Calculated properties

At the PBEsol level, a neutral cobalt vacancy defect (site 11 of 11) in Co11Ni2Pd3 in Pm (pure-element reservoirs, 32-atom supercell) shows an energy of formation of 1.8 eV. At the r2SCAN level, a neutral platinum vacancy defect (next to 4 Ga and 8 Pt) in GaPt6Ti in P4/mmm (pure-element reservoirs, 32-atom supercell) (remark: doubtful) shows an energy of formation of 1.2 eV. At the MS2 level, a neutral gallium-on-indium antisite in Ga3InN4 in Pmm2 (pure-element reservoirs, 32-atom supercell) (remark: doubtful: it includes the strain energy of another functional's geometry) shows an energy of formation of -1.2 eV. At the MACE-MPA-0 (machine-learned potential) level, a neutral P-on-Ga antisite (site 1 of 4) in In3Ga4P7 in R3m (42-atom cell, from the pure elements) shows an energy of formation of 2.1 eV.